HISS run on rhombohedral CuNiIrBa in R3m, No. 160, +0.8% isotropic strain within the (0001) plane (remark: doubtful) finished: Fermi-surface average of vF = 6.176 10⁵ m/s
PET-OMAD-S+D3(BJ) (machine-learned potential) run on monoclinic copper aluminium ditelluride in Pm, No. 6 (remark: doubtful) finished: mean atomic volume = 23 Å³ per atom
HSE06 run on cubic ZnMnIn2F6 in Fm-3m, No. 225 finished: lattice constant a = 8.419 Å, calculated density = 5.164 g/cm3, average nearest-neighbor distance = 2.257 Å, smallest first-neighbour distance of indium = 2.977 Å, longest In–neighbour distance in the first coordination sphere = 2.977 Å
HISS run on rhombohedral Hg3CdTe4 in R3m, No. 160, pressure: 0.5 GPa finished: mean atomic volume = 34 Å³ per atom